First-principles data

DFT-PBEsol predicts that the U-Co compound UCo$_{2}$ (Fd$\bar{3}$m, #227) has a lowest ω$_{opt}$(Γ) (< 0 if imaginary) of 75.61 cm^-1. DFT-HSE06 predicts that RbKZrCl6 (I-4) has a calculated direct band gap of 5.102 eV. r2SCAN+D3(BJ) gives carbon diselenide (CSe$_{2}$) (P4$_{2}$/mnm, #136) a density ρ of 3.035 g/cm³, a mean NN distance of 1.693 Å, a shortest bond length from C to its first coordination sphere of 1.693 Å and a maximum distance from C to its first-shell neighbors of 1.693 Å. DFT-r2SCAN gives In5AlP6 (Pm) (+0.75% biaxial strain in the (010) plane) an electron effective mass of 0.10 m₀. DFT-r2SCAN gives MnHg$_{3}$Se$_{4}$ (manganese mercury selenide) (P$\bar{4}$3m, #215) (nonmagnetic calculation) a N(E) within ~0.4 eV of E$_{F}$ of 0.603 states/eV per atom and an energy relative to the FM-initialized state of 2751 meV per Mn atom. HSE06+D3 predicts that C$_{7}$H$_{7}$NO$_{2}$Te$_{4}$ (P2$_{1}$/c, #14) has a cell volume per atom of 15 Å³/atom. SG4 predicts that the Y-Ti-Au compound YTiAu$_{6}$ (P1, #1) (P1 ordering, 67% unlike pairs) (remark: doubtful: it includes the strain energy of another functional's geometry) has a ΔE relative to the Pmm2 configuration of 6.896 meV per atom. GFN1-xTB (tight binding) gives wurtzite GaAs (P63mc) (+3.6% shear strain between [0001] and [1-100]) a total energy per atom referenced to zero strain of 2.316 meV per atom and a σ$_{shear}$ of 0.874 GPa. rVV10 gives C$_{11}$H$_{8}$BrN$_{3}$O (P$\bar{1}$, #2) (under 1 GPa pressure) a calculated direct band gap of 2.059 eV. DFT-PBEsol gives the Sc-Fe-Ag compound Sc$_{5}$FeAg$_{4}$ (P4/mmm, #123) (remark: without LO-TO splitting) an ω$_{max}$(Γ) of 294 cm^-1. DFT-HSE06 gives Ga$_{4}$BPAs$_{4}$ (Imm2, #44) (+2% equibiaxial strain in (100), other strain components zero) a calculated direct band gap of 1.031 eV, a total energy per atom referenced to zero strain of 10.45 meV per atom and a half-trace of the in-plane stress tensor (compression negative) of 3.994 GPa. DFT-PBEsol gives 1T-tantalum(IV) sulfide (under uniaxial strain of -2.25% in the [11$\bar{2}$0] direction, other dimensions fixed) a N(E) within ~0.2 eV of E$_{F}$ of 0.479 states/eV per atom and an average Fermi velocity of 5.480 10⁵ m/s. PET-MAD-S 1.6 (machine-learned potential) predicts that La2SbTe (Fd-3m) has a lowest ω$_{opt}$(Γ) (< 0 if imaginary) of 34.51 cm^-1. DFT-PBEsol predicts that CoAu5In2Bi2 (P3m1) (remark: doubtful) has a N(E) within ~0.2 eV of E$_{F}$ of 0.466 states/eV per atom. DFT (LDA) gives the Hf-Ta compound HfTa (Pm$\bar{3}$m, #221) ((001) in-plane biaxial strain of -0.75%) a N(E) within ~0.2 eV of E$_{F}$ of 1.707 states/eV per atom, an average Fermi velocity of 4.666 10⁵ m/s, a total energy per atom referenced to zero strain of 0.931 meV per atom and a half-trace of the in-plane stress tensor (compression negative) of -0.918 GPa. SevenNet-l3i5 (machine-learned potential) gives ordered ScTe$_{0.5}$Se$_{0.5}$ (P1, #1) a formation enthalpy of -1.3 eV/atom.